DFT results

With HSE06 on r2SCAN geometries, we obtain for a Zn atom (neighbours O at 1.90, 1.92 and 2.01 Å; nearest metal Ga at 2.83 Å; 2.14 Å from the defect) at an O vacancy (charge +1; the missing O was bonded to 1 Ga and 3 Zn; nearest metals Ga at 1.8 Å, Zn at 1.9 Å, Zn at 2.1 Å, Zn at 2.6 Å and Zn at 3.3 Å) in amorphous mixed oxide of indium, gallium and zinc in the atomic proportions 1:3:6 (remark: not checked against measurements; a learned potential made the glass; the isotropic part lacks core polarization; this form is never the stable one in HSE06) an isotropic ⁶⁷Zn hyperfine coupling of 31.2 MHz, a principal ⁶⁷Zn hyperfine value (smallest in size) of 24.7 MHz, a principal ⁶⁷Zn hyperfine value (middle in size) of 27.8 MHz and a principal ⁶⁷Zn hyperfine value (largest in size) of 41.1 MHz.

Calculations on a Zn atom (neighbours O at 1.88, 1.98 and 2.04 Å; nearest metal In at 2.95 Å; 2.06 Å from the defect) at an O vacancy (charge +1; the missing O was bonded to 1 In, 1 Ga and 2 Zn; nearest metals Ga at 2.0 Å, Zn at 2.1 Å, Zn at 2.3 Å, In at 2.6 Å and Ga at 3.3 Å) in amorphous mixed oxide of indium, gallium and zinc in the atomic proportions 3:1:2 with LAK on r2SCAN geometries (remark: not checked against measurements; a learned potential made the glass; the isotropic part lacks core polarization; this form is never the stable one in HSE06) yield an isotropic ⁶⁷Zn hyperfine coupling of 169 MHz, a principal ⁶⁷Zn hyperfine value (smallest in size) of 160 MHz, a principal ⁶⁷Zn hyperfine value (middle in size) of 163 MHz and a principal ⁶⁷Zn hyperfine value (largest in size) of 184 MHz.